one-shot HSE06 on r2SCAN+rVV10 orbitals and geometries gives an unsupported (10$\bar{1}$0) nanosheet of 2 cation layers taken from the wurtzite polymorph of GaN (P6_3mc) (bare) (remark: not checked against measurements; the film left that phase as it relaxed, and what it became depends on the search; the k-mesh can miss a band edge) an energy from the valence band maximum to the vacuum level (average of both surfaces) of 6.54 eV, a depth of the conduction band minimum below the vacuum level, averaged over both faces of 3.14 eV and a calculated band gap (counting any surface states) of 3.40 eV.